With r²SCAN+rVV10, we obtain for the reaction Ru(C6H6)(chd) → Ru(chd)* + C6H6* (Ru(C6H6)(chd) = (benzene)(1,3-cyclohexadiene)ruthenium) on Cu(111) (clean surface) (0.88 nm² supercell) (remark: not checked against measurements) a reaction energy from the separated reactants to the adsorbed products of -0.97 eV.